Calculated properties

Q: What does PBEsol ΔSCF on r2SCAN+rVV10 geometries give for an O atom (in H2HfO2; bonded to H and Hf, and to Hf of the surface) of the adsorbed product of the step O-H* + O-Hf(OH)3* → (O)2Hf(OH)2* + H2O (earlier: HfCl4 binds at O-H and loses Cl as HCl, then H2O replaces the grafted group's Cl with OH, releasing HCl (three times)) on OH-terminated m-HfO$_2$(-111) (terminal OH: 2.3 nm⁻², bridging OH: 2.3 nm⁻²) (at a coverage of 0.76/nm²) (remark: its lab check passed, but had no case like this; the product may have lower forms)?
A: The O 1s binding energy (referenced to the vacuum level of the adsorbate-free surface, calibrated to one measured line) is 537.33 eV and the binding energy offset of the oxygen 1s photoemission peak from the substrate's own peak is 1.98 eV.